First-principles data

Compound	Space group	System	Functional	Remark	Result
In2AlPAs2	Imm2	(010) surface, 12.5 Å film	PBEsol	-	E$_{surf}$ 0.57 J/m^2
monoclinic In$_2$GaAl$_4$PAs$_6$	Cm	-	PBE	-	directional harmonic mean hole mass ⟨1/m$_h$*⟩⁻¹ 0.155 m_e; mixing enthalpy with respect to Cm Ga$_3$Al$_4$PAs$_6$ and Cm In$_3$Al$_4$PAs$_6$ -0.194 meV atom⁻¹
triclinic ordered Al$_{0.375}$In$_{0.375}$Ga$_{0.25}$P$_{0.75}$As$_{0.25}$	P1	-	PBE+D3	doubtful: it includes the strain energy of another functional's geometry	formation energy -0.40 eV/atom
orthorhombic TaTiZnSi	Fmmm	-	MACE-MPA-0 (machine-learned potential)	-	mean atomic volume 15.2 Å³ per atom